transition-state theory on rev-vdW-DF2//r2SCAN+rVV10 gives the reaction O-H* + Mo(NtBu)2(NMe2)2 → O-Mo(NtBu)2(NMe2)* + HNMe2 (Mo(NtBu)2(NMe2)2 = bis(tert-butylimido)bis(dimethylamido)molybdenum) on amorphous HfO2 with 6.7 OH per nm² (2.39 nm² cell, gas at 10 Pa) (remark: this method missed its lab check on sticking probabilities; one patch of a glass that a learned potential made) a log10 of the net rate per site in s⁻¹, ignoring competing reactions (150 °C) of 4.1, a log10 of the net rate per site in s⁻¹, ignoring competing reactions (250 °C) of 3.4, a log10 of the net rate per site in s⁻¹, ignoring competing reactions (350 °C) of 2.0 and a log10 of the net rate per site in s⁻¹, ignoring competing reactions (450 °C) of 0.9.